First-principles data

According to PBE0-D3(BJ)/SMD//B3LYP-D4, the aqueous cleavage of the Si-H bond of Si(OSiH3)3-H (a cluster model of silicon's native oxide) by F⁻ (1 M etchant, 3 more waters treated explicitly, associative channel) (remark: this method missed its lab check; in ωB97M-V/SMD it lies below a neighboring minimum, so is no barrier from that side) has a Gibbs free energy of the first transition state (Si-F bond formation) relative to the separated reactants at 25 °C of 46.9 kJ mol⁻¹.
At the r2SCAN-D4/SMD//B3LYP-D4 level, aqueous Si–N cleavage of the Si(NH2)3-NH2 cluster model of SiN_x with water as the reactant and NH3 as the promoter (1 M etchant, 3 more waters treated explicitly, associative channel) (remark: this method missed its lab check; in ωB97M-V/SMD it lies below a neighboring minimum, so is no barrier from that side) shows a G(TS1) − G(separated reactants) for Si–O bond formation with H transfer at 25 °C of 47.0 kJ mol⁻¹ and a Gibbs free energy of the second transition state (H transfer) relative to the separated reactants at 25 °C of 45.9 kJ mol⁻¹.
According to PBE0-D3(BJ)/SMD//B3LYP-D4, the oxidation of Si(SiH3)F2-SiH3 (a cluster analogue of silicon) at its Si-Si linkage by H2O2 plus HCl in aqueous media (stepwise oxidation by 1 molar preassociated etchant with 3 added explicit waters) (remark: this method missed its lab check; in ωB97M-V/SMD it lies below a neighboring minimum, so is no barrier from that side) has a G(TS1) − G(separated reactants) for Si–O bond formation with H transfer at 25 °C of 49.2 kJ mol⁻¹.
According to PBE0-D3(BJ)/SMD//B3LYP-D4, F⁻-induced Si–O bond scission in the SiO2 model cluster SiF3-OSiF3 in water (1 M etchant, 3 more waters treated explicitly, associative channel) (remark: this method missed its lab check; no saddle was found, so a constrained structure stands in for it) has a Gibbs free energy of the first transition state (Si-F bond formation) relative to the separated reactants at 25 °C of 34.7 kJ mol⁻¹.
According to LC-ωPBE-D3(BJ)/SMD//B3LYP-D4, cleavage of the Si–C bond in SiF3-CH3, a molecular model of low-k organosilicate glass, by the F⁻ ion in water (no further explicit waters, etchant at 1 mol/L, associative path) (remark: this method missed its lab check; no saddle was found, so a constrained structure stands in for it; in ωB97M-V/SMD it lies below a neighboring minimum, so is no barrier from that side; with so few waters the separated reactants lie too high, so the etchant seems too reactive) has a Gibbs free energy of the first transition state (Si-F bond formation) relative to the separated reactants at 25 °C of 19.3 kJ mol⁻¹.
According to ωB97M-V/SMD//B3LYP-D4, the aqueous cleavage of the Ge-O bond of GeH(GeH3)2-OH (a cluster model of germanium) by F⁻ (3 further explicit waters, etchant at 1 mol/L, associative path) (remark: this method missed its lab check; no saddle was found, so a constrained structure stands in for it) has a Gibbs free energy of the first transition state (Ge-F bond formation) relative to the separated reactants at 25 °C of 64.2 kJ mol⁻¹ and a Gibbs free energy of TS3 (Ge-O bond cleavage) relative to the separated reactants at 25 °C of 86.2 kJ mol⁻¹.
At the PBE0-D3(BJ)/SMD//B3LYP-D4 level, cleavage of the Si–O bond in Si(OSiH3)2(CH3)-OSiH3, a molecular model of low-k organosilicate glass, by aqueous H3PO4 (1 M etchant, 3 more waters treated explicitly, associative channel) (remark: this method missed its lab check; in ωB97M-V/SMD it lies below a neighboring minimum, so is no barrier from that side) shows a Gibbs free energy of the first transition state (Si-O bond formation) relative to the separated reactants at 25 °C of 79.5 kJ mol⁻¹.
At the ωB97M-V/SMD//B3LYP-D4 level, the aqueous cleavage of the Ge-Ge bond of GeH2(GeH3)-GeH3 (a cluster model of germanium) by water (helped by ethylenediamine) (with 3 extra water molecules treated explicitly, 1 mol L⁻¹ etchant, direct pathway involving no adduct) (remark: this method missed its lab check; no saddle was found, so a constrained structure stands in for it) shows a Gibbs energy of the first transition state relative to the separated reactants (Ge-O forms, Ge-Ge breaks and 2 H transfers, 25 °C) of 114.6 kJ/mol.
At the LC-ωPBE-D3(BJ)/SMD//B3LYP-D4 level, the reaction of water with SiH2(SiH3)-Br (a cluster model for silicon previously etched with a halogen) that breaks the Si-Br bond in aqueous solution (in neat water with 3 additional explicit waters, associative route) (remark: this method missed its lab check; no saddle was found, so a constrained structure stands in for it) shows a Gibbs free energy of the first transition state (Si-O bond formation) relative to the separated reactants at 25 °C of 24.5 kJ mol⁻¹.
At the ωB97M-V/C-PCM//B3LYP-D4 level, the aqueous cleavage of the Si-O bond of Si(OSiH3)(OH)2-OSiH3 (a cluster model of SiO2) by water (3 further explicit waters, in pure water, associative path) (remark: this method missed its lab check; in ωB97M-V/SMD it lies below a neighboring minimum, so is no barrier from that side) shows a Gibbs free energy of the first transition state (Si-O bond formation) relative to the separated reactants at 25 °C of 51.3 kJ mol⁻¹, a Gibbs free energy of TS2 (2 H transfers) relative to the separated reactants at 25 °C of 91.4 kJ mol⁻¹, a ΔG(separated reactants → H-transfer TS3) at 25 °C of 81.4 kJ mol⁻¹ and a free energy of the Si–O bond-breaking transition state TS4 relative to the isolated reactants at 25 °C of 77.4 kJ mol⁻¹.
According to r2SCAN-D4/SMD//B3LYP-D4, the SiHF-Si + HF reaction in water (Si–Si cleavage, (100)-like edge of the H-capped Si10 cage) (1 M etchant, 3 more waters treated explicitly, associative channel) (remark: this method missed its lab check; in ωB97M-V/SMD it lies below a neighboring minimum, so is no barrier from that side) has a G(TS1) − G(separated reactants) for Si–F bond formation with H transfer at 25 °C of 30.4 kJ mol⁻¹ and a ΔG(separated reactants → H-transfer TS3) at 25 °C of 54.3 kJ mol⁻¹.
According to ωB97M-V/SMD//B3LYP-D4, the aqueous cleavage of the Si-Si bond of Si(SiH3)(OH)F-SiH3 (a cluster model of silicon) by F⁻ (3 further explicit waters, etchant at 1 mol/L, associative path) (remark: this method missed its lab check; in ωB97M-V/SMD it lies below a neighboring minimum, so is no barrier from that side) has a Gibbs free energy of the first transition state (Si-F bond formation) relative to the separated reactants at 25 °C of 7.1 kJ mol⁻¹.